With DFT-r2SCAN, we obtain for YPd$_{5}$In$_{2}$ [I4/mmm, tetragonal] a colour CIELAB (L*) of 75, a colour CIELAB (a*) of 5, a colour CIELAB (b*) of -5 and a colour CIELAB (C*) of 7. Calculations on MgCuGa$_{2}$ [R3m, rhombohedral] with DFT-r2SCAN yield a colour CIELAB (L*) of 86, a colour CIELAB (a*) of -1, a colour CIELAB (b*) of 4 and a colour CIELAB (C*) of 4. With DFT-r2SCAN, we obtain for Cs2NaAu2 [C2/c] a colour CIELAB (L*) of 55, a colour CIELAB (a*) of 9, a colour CIELAB (b*) of 0.00 and a colour CIELAB (C*) of 9. Calculations on ordered Zr$_{0.5}$Ti$_{0.5}$Ir [P4/mmm, tetragonal] with DFT-r2SCAN yield a colour CIELAB (L*) of 80, a colour CIELAB (a*) of -2, a colour CIELAB (b*) of 3 and a colour CIELAB (C*) of 3. Calculations on Ni$_{8}$Si [I4/mmm, tetragonal] with DFT-r2SCAN yield a colour CIELAB (L*) of 85, a colour CIELAB (a*) of -1, a colour CIELAB (b*) of 3 and a colour CIELAB (C*) of 3. With DFT-r2SCAN, we obtain for CaAg$_{6}$In$_{6}$ [Immm, orthorhombic] a colour CIELAB (L*) of 88, a colour CIELAB (a*) of 0.00, a colour CIELAB (b*) of 2 and a colour CIELAB (C*) of 2. With DFT-r2SCAN, we obtain for AcRh$_{2}$Si [Cmcm, orthorhombic] a colour CIELAB (L*) of 76, a colour CIELAB (a*) of 1, a colour CIELAB (b*) of 0.00 and a colour CIELAB (C*) of 1. With DFT-r2SCAN, we obtain for CaScCo$_{4}$ [F$\bar{4}$3m, cubic] a colour CIELAB (L*) of 83, a colour CIELAB (a*) of 1, a colour CIELAB (b*) of 5 and a colour CIELAB (C*) of 5.